Computed values

Formula  System  Functional  Remark  Result
gas-phase reaction La(NMe2)3 + H2O → La(NMe2)2(OH) + HNMe2  -  ωB97M-V  not checked against measurements; the saddle lies below the separated products; the reactants first form a complex; a lower saddle may have been missed; the barrier from the reactants' complex may be much higher  Δ‡H (one step, 298 K, from separated reactants) -76.1 kJ/mol; one-step free-energy barrier at T = 298 K and p = 1 bar, measured from the isolated reactants -36 kJ/mol; one-step free-energy barrier at T = 500 K and p = 1 bar, measured from the isolated reactants -8 kJ/mol; one-step free-energy barrier at T = 700 K and p = 1 bar, measured from the isolated reactants 21 kJ/mol; entropy of activation at 298 K and 1 bar (elementary step, from separated reactants) -134 J/(mol K)
short-circuited TiN(111)/wz-GaN(0001)/TiN(111) heterostructure with each electrode terminated by its Ti plane  8 cation monolayers, single-domain state, abrupt contacts to rs-TiN strained onto the film  RPBE on r²SCAN+rVV10 geometries  the same calculation in HSE06 missed its lab check; the electrode is strained by up to 6.6%; carriers spilled into the film in r2SCAN+rVV10, so barriers and fields reflect a pinned band edge, not the interface; in GaN, electron barriers came out too high and hole barriers too low  electron barrier height for polarization directed away from the interface -0.09 eV; EC − EF at the interface that the polarisation points towards 0.58 eV; p-type SBH (polarization away from the interface) 2.10 eV; hole Schottky barrier height with polarization pointing toward the interface 1.43 eV
gaseous BMe(NEt2)  name: (diethylamido)(methyl)boron  ωB97X-D3(BJ)  -  ZPVE 4.910 eV
amorphous WO3 with 4.1 OH per nm² (a model of tungsten's native oxide)  reaction Ru(acac)2(CO)2 → Ru(acac)(CO)2* + acac* (Ru(acac)2(CO)2 = bis(acetylacetonato)dicarbonylruthenium), 1.46 nm² cell  optB88-vdW//r²SCAN+rVV10  not checked against measurements; one patch of a glass that a learned potential made  reaction energy with the products still adsorbed, referenced to the separated reactants -0.35 eV